Calculated properties

1. CsRbHg2 intermetallic [P-1, No. 2]: r2SCAN+SOC (remark: doubtful: it includes the strain energy of another functional's geometry) mixing energy relative to CsHg and RbHg in the P-1 structure 4.564 meV atom⁻¹